Computed values

compound  system  theory  remark  ¹⁷O QCC (C_Q) [MHz]
amorphous phase of InGaZnO$_{4}$ (3 K/ps quench)  O atom (bonded to 1 In, 1 Ga and 2 Zn at 1.85 to 2.14 Å), defect-free, melt-quenched sample 3  HSE06 on r²SCAN geometries  such values missed their lab check; a learned potential made the glass; the sign means little, as η is near 1  2.39